DFT results

Crystal	Space group	Case	lab value	Theory	Result
La2SSe2	P-6m2, No. 187	-	-	PBE	a-axis lattice constant 4.635 Å; c-axis lattice parameter 9.438 Å; D_calc 4.425 g cm⁻³; average distance from each atom to its closest neighbor 2.923 Å; d_min(S–first shell) 2.676 Å; maximum distance from S to its first-shell neighbors 2.676 Å
ordered Ta0.125Nb0.875N	Fmm2, No. 42	-	-	PBEsol	a-axis lattice constant 5.866 Å; unit-cell parameter b 11.43 Å; c-axis lattice parameter 10.16 Å; D_calc 9.198 g cm⁻³; average distance from each atom to its closest neighbor 2.210 Å
Pt4AlTlP3I3	P3m1, No. 156	-1.5% uniaxial strain parallel to [0001]	-	PBEsol	a-axis lattice constant 7.369 Å; c-axis lattice parameter 5.429 Å; D_calc 9.659 g cm⁻³; average distance from each atom to its closest neighbor 2.513 Å; d_min(Tl–first shell) 2.887 Å; maximum distance from Tl to its first-shell neighbors 2.972 Å
fluorite-type Al2Cu	Fm-3m, No. 225	-	Al2Cu (θ, I4/mcm): density = 4.36 g/cm³	PBEsol	a-axis lattice constant 5.739 Å; D_calc 4.130 g cm⁻³; average distance from each atom to its closest neighbor 2.485 Å
Zr2NbO6	P-3m1, No. 164	under biaxial strain of +1% in the (0001) plane	-	PBE	a-axis lattice constant 3.618 Å; c-axis lattice parameter 8.660 Å; D_calc 6.283 g cm⁻³; average distance from each atom to its closest neighbor 2.176 Å; d_min(Nb–first shell) 2.133 Å; maximum distance from Nb to its first-shell neighbors 2.187 Å
CsRbPtCl6	F-43m, No. 216	under 1.5 GPa	-	PBE	a-axis lattice constant 10.03 Å; D_calc 4.128 g cm⁻³; average distance from each atom to its closest neighbor 2.613 Å; d_min(Cs–first shell) 3.548 Å; maximum distance from Cs to its first-shell neighbors 3.548 Å; volumetric change -10.29 %
MoSeTe	P-3m1	+3% biaxial strain in the (0001) plane	-	PBE+D3(BJ)	a-axis lattice constant 3.488 Å; c-axis lattice parameter 13.06 Å; D_calc 7.304 g cm⁻³; average distance from each atom to its closest neighbor 2.618 Å; d_min(Te–first shell) 2.724 Å; maximum distance from Te to its first-shell neighbors 2.724 Å
InGa5P3As3	Cm, No. 8	under biaxial strain of -2.25% in the (001) plane	-	PBEsol	a-axis lattice constant 14.40 Å; unit-cell parameter b 3.876 Å; c-axis lattice parameter 9.631 Å; D_calc 5.013 g cm⁻³; average distance from each atom to its closest neighbor 2.379 Å; d_min(P–first shell) 2.324 Å